## Mn replacing Cu at the (211) twin in θ CuAl2, solute concentration at the boundary of 1 atom/0.74 nm²
DFT-PBEsol results
remark: not checked against measurements
solute segregation energy to the energetically preferred site from a substitutional site in bulk CuAl2 (negative if bound): -0.21 eV